Simulation summary

r²SCAN+rVV10 with HSE06 band edges predicts that an Y₂Si₂O₇ (110)/AlAs (110) heterostructure has a valence band offset (Y₂Si₂O₇ relative to AlAs) of -3.47 eV and a conduction band offset (Y₂Si₂O₇ relative to AlAs) of 1.17 eV.